Calculated properties

formula & symmetry & system & functional & remark & result \\
\hline
A15 Mo$_3$Ge & Pm-3n & nickel substitutional on germanium, 12.5% Ni doping & PBEsol & - & electronic DOS in a window of about ±0.4 eV centered on the Fermi energy 0.508 states/eV per atom \\
Ag2Cu & P-3m1 & - & PBEsol & - & electronic DOS in a window of about ±0.4 eV centered on the Fermi energy 0.281 states/eV per atom \\
2H-niobium disulphide & P6$_3$/mmc & - & LDA & - & electronic DOS in a window of about ±0.4 eV centered on the Fermi energy 0.716 states/eV per atom \\
La$_3$Pd & Pnma & - & HISS & - & electronic DOS in a window of about ±0.4 eV centered on the Fermi energy 0.938 states/eV per atom \\
LuCr4Al8 & I4/mmm & - & MS-PBEl & doubtful: the cells may be in different spin or electronic states, so their differences needn't come from the stated change & electronic DOS in a window of about ±0.4 eV centered on the Fermi energy 0.576 states/eV per atom; spin polarization P close to the Fermi level -5.41 %; largest on-site spin moment 0.914 Bohr magnetons \\
La$_5$Ni$_5$Cu$_2$ & C2/m & yttrium substitutional on lanthanum (11-fold site), sublattice concentration 1/15 & HISS & - & electronic DOS in a window of about ±0.4 eV centered on the Fermi energy 0.488 states/eV per atom \\
BaLaMn$_2$S$_5$ & P4/mmm & neutral sulfur vacancy (site 1 of 2), 36-atom supercell & r2SCAN & not the ground state & electronic DOS in a window of about ±0.4 eV centered on the Fermi energy 0.101 states/eV per atom; spin polarization P close to the Fermi level 14.64 %; net spin magnetization integrated over the cell 37.99 Bohr magnetons; largest on-site spin moment 4.298 Bohr magnetons \\
BaIrNiZn & R3m & gold substitutional on zinc, sublattice concentration 1/8 & r²SCAN+rVV10 & - & electronic DOS in a window of about ±0.4 eV centered on the Fermi energy 0.617 states/eV per atom \\
La$_2$Pd$_4$CuGa$_3$ & P-4m2 & neutral gallium on the palladium site (site 2 of 3), 30-atom supercell & r2SCAN & - & electronic DOS in a window of about ±0.4 eV centered on the Fermi energy 0.581 states/eV per atom \\
Y3GeC & Cmcm & neutral Ge vacancy, 30-atom cell & r2SCAN & - & electronic DOS in a window of about ±0.4 eV centered on the Fermi energy 0.737 states/eV per atom \\
La$_3$PdGa$_3$Ge$_2$ & P-62m & - & r²SCAN+SOC & - & electronic DOS in a window of about ±0.4 eV centered on the Fermi energy 0.419 states/eV per atom \\
VW$_4$CrN$_6$ & P3m1 & indium substitutional on chromium, sublattice concentration 1/4 & AM05 & - & electronic DOS in a window of about ±0.4 eV centered on the Fermi energy 0.440 states/eV per atom; spin polarization P close to the Fermi level 9.88 %; net spin magnetization integrated over the cell 4.588 Bohr magnetons; largest on-site spin moment 1.429 Bohr magnetons \\
CaPdRuGe$_2$ & I-4m2 & platinum substitutional on palladium, sublattice concentration 1/5 & HISS & - & electronic DOS in a window of about ±0.4 eV centered on the Fermi energy 0.235 states/eV per atom \\
HfTi2V2N5 & I4/mmm & W substituting for Hf, 1 in 5 & r2SCAN & doubtful: the cells may differ in a second way, such as a distortion that only some of them made, so their differences needn't come from the stated change & electronic DOS in a window of about ±0.4 eV centered on the Fermi energy 0.440 states/eV per atom \\
L12 PdCu$_3$ & - & - & MS-PBEl & - & electronic DOS in a window of about ±0.4 eV centered on the Fermi energy 0.413 states/eV per atom \\
Mg$_2$RhAu & P4/mmm & copper substitutional on gold, sublattice concentration 1/8 & HSE06 & - & electronic DOS in a window of about ±0.4 eV centered on the Fermi energy 0.234 states/eV per atom \\
Sr2Cu & C2/m & neutral O interstitial, 36-atom cell & r2SCAN & - & electronic DOS in a window of about ±0.4 eV centered on the Fermi energy 0.735 states/eV per atom \\
TiCoAl4 & Amm2 & neutral Al-on-Co antisite, 36-atom cell & HSE06 & - & electronic DOS in a window of about ±0.4 eV centered on the Fermi energy 0.368 states/eV per atom \\
La$_3$Co$_2$Sn$_7$ & P2/m & neutral oxygen interstitial defect, 24-atom supercell & LDA & - & electronic DOS in a window of about ±0.4 eV centered on the Fermi energy 0.591 states/eV per atom \\
TaCo2 & Fd-3m & - & optB88-vdW & - & electronic DOS in a window of about ±0.4 eV centered on the Fermi energy 1.405 states/eV per atom; spin polarization P close to the Fermi level -7.42 %; largest on-site spin moment 0.241 Bohr magnetons \\
ScRh$_3$Si$_7$ & R-3c & arsenic substitutional on silicon (8-fold site), sublattice concentration 1/28 & r²SCAN+D3(BJ) & - & electronic DOS in a window of about ±0.4 eV centered on the Fermi energy 0.247 states/eV per atom \\
Ru$_4$Al$_3$B$_2$ & P4/mmm & neutral aluminum vacancy (next to 4 Al, 2 B and 8 Ru), 36-atom supercell & HISS & - & electronic DOS in a window of about ±0.4 eV centered on the Fermi energy 0.210 states/eV per atom \\
delafossite PdCoO$_2$ & - & - & LDA & - & electronic DOS in a window of about ±0.4 eV centered on the Fermi energy 0.440 states/eV per atom \\
Mg$_2$Ni$_3$In & P6$_3$/mmc & neutral indium vacancy, 36-atom supercell & HSE06 & - & electronic DOS in a window of about ±0.4 eV centered on the Fermi energy 0.451 states/eV per atom \\
La$_{10}$Sn$_4$O$_3$ & I4/mmm & neutral lanthanum vacancy (site 3 of 4), 34-atom supercell & optB88-vdW & - & electronic DOS in a window of about ±0.4 eV centered on the Fermi energy 0.863 states/eV per atom \\
Mg2Ga5 & I4/mmm & - & LDA & - & electronic DOS in a window of about ±0.4 eV centered on the Fermi energy 0.275 states/eV per atom \\
BiInNi$_2$O$_6$ & R3 & magnesium substitutional on bismuth, sublattice concentration 1/4 & r2SCAN & - & electronic DOS in a window of about ±0.4 eV centered on the Fermi energy 0.209 states/eV per atom; spin polarization P close to the Fermi level 39.13 %; net spin magnetization integrated over the cell 7.022 Bohr magnetons; largest on-site spin moment 1.440 Bohr magnetons \\
PbO$_2$ (lead(IV) oxide) & Pnma & lithium substitutional on lead, sublattice concentration 1/8 & r2SCAN & - & electronic DOS in a window of about ±0.4 eV centered on the Fermi energy 0.863 states/eV per atom \\
Ir$_4$CoRu$_4$ & Imm2 & - & HSE06 & - & electronic DOS in a window of about ±0.4 eV centered on the Fermi energy 0.706 states/eV per atom \\
CoPd$_2$Se$_4$ & C2/m & - & r2SCAN & - & electronic DOS in a window of about ±0.4 eV centered on the Fermi energy 0.553 states/eV per atom; shear modulus (VRH average) 31.46 GPa; VRH Young's modulus 85.34 GPa; energy of mixing ΔE$_{mix}$ (reference states: Pd$_3$Se$_4$ and Co$_3$Se$_4$, both in space group C2/m) 43.03 meV per atom; VRH Poisson's ratio 0.356; aggregate compressional wave velocity V$_P$ 4.274 km/s \\
ZrIrRhIn & I-4m2 & neutral rhodium vacancy, 32-atom supercell & HSE06 & - & electronic DOS in a window of about ±0.4 eV centered on the Fermi energy 0.274 states/eV per atom \\
W$_3$VS$_5$Se$_3$ & Pm & neutral tungsten on the selenium site (site 3 of 3), 24-atom supercell & HSE06 & - & electronic DOS in a window of about ±0.4 eV centered on the Fermi energy 0.020 states/eV per atom \\